Simulation summary

Compound, Space group, System, Theory, Result
Ti4AlC2S, P-6m2, "neutral Ti vacancy (VTi) (site 1 of 2), 32-atom cell", HSE, density of states within about 0.4 eV of the Fermi level 0.286 states/eV per atom
Ag7Cu3, P4/mmm, "(110) slab, 8.1 Å film", r²SCAN+rVV10, work function 4.31 eV
VRu3Si2, P4/mmm, "neutral Ru-on-V antisite, 24-atom cell", r²SCAN, density of states within about 0.4 eV of the Fermi level 0.336 states/eV per atom; spin polarisation near the Fermi level 13.96 %; net spin moment of the cell 1.533 μB; largest spin moment on one atom 0.861 μB
MgVI4, R-3m, "Ba on the Mg site (Ba(Mg)), 1 in 4", mBEEF, net spin moment of the cell 12 μB; largest spin moment on one atom 2.739 μB